Calculations on Th3Ni2RhAl3 in P-62m (no spin) with r2SCAN yield a formation energy from the elements of -0.70 eV atom⁻¹.

Calculations on tetragonal CrV2O4 in #91 with r2SCAN+U yield a maximum magnetic moment on an individual atom of 2.43 μB, a μ_0M_s of 0.00 T and a min(E_non-FM) − EFM of -70 meV per magnetic atom.